Calculated properties

PBEsol ΔSCF on r2SCAN+rVV10 geometries predicts that a Si atom (in C3H9Si; bonded to 3 C, and to O of the surface) of reacted SiMe3F (split into C3H9Si (on O) and F (on Hf)) on hydroxyl-covered monoclinic HfO2(-111) with OH densities of 2.3 nm⁻² (terminal) and 2.3 nm⁻² (bridging) (θ = 0.76 nm⁻²) (remark: its lab check passed, but had no case like this; other products may be lower) has a Si 2p3/2 core ionization energy (relative to the vacuum level of the surface with no adsorbate, calibrated using one experimental peak) of 106.38 eV. HSE gives a vacant O site near the interface of orthorhombic-phase HfO2(100) on amorphous SiO2 (0.4 Å deep on the o-HfO2 side of interface 2, site bound to 2 Hf) (remark: one site in one model) a total spin magnetization in charge state +2 of 0.00 μ_B and a shortest Hf–Hf internuclear distance across the vacancy with defect charge q = +2 of 3.82 Å.